Simulation summary

scission of surface-bound CHNH into surface-bound CH and NH on Ru(10-11) was studied in RPBE//rev-vdW-DF2, where its barrier height from the adsorbed reactant to the transition state equals 1.06 eV. Within optB88-vdW//r2SCAN+rVV10, the reaction HfCl4 → HfCl4* (between the inhibitors) at a full inhibitor layer of trimethoxy(propyl)silane (bound by Si(nPr)(OMe)3 → SiC5H13O2* + CH2O* + ½ H2; 2.0 per nm²), less one molecule per cell, on pristine Mo(110) (in-plane cell area 1.54 nm²) (remark: not checked against measurements; the top may be a constrained point on the way into the layer) is found to have a TS energy relative to separated reactants of -0.61 eV and a barrier height measured from the adsorbed state of 1.81 eV.